| formula | symmetry | system | method | result |
|---|---|---|---|---|
| boron monophosphide | P6̄m2, no. 187 | - | GFN1-xTB (tight binding) | elastic constant C33 22.85 GPa; elastic constant C44 1.22 GPa |
| La₂MnCoSi₂ | P4̄m2, no. 115 | uniaxial strain ∥ [110]: +3.6%, transverse dimensions constant | DFT (PBEsol) | average distance from each atom to its closest neighbor 2.565 Å; shortest bond length from Si to its first coordination sphere 2.348 Å; longest center-to-vertex distance in the Si coordination polyhedron 2.348 Å |
| La2AlAs3 | P-6m2 | at 0.5 GPa | DFT (PBE) | mean atomic volume 26.5 A^3/atom |
| TiSiO4 | P2 | -0.8% uniaxial strain along [010] | rigid-ion Morse (force field) | mean atomic volume 15.4 A^3/atom |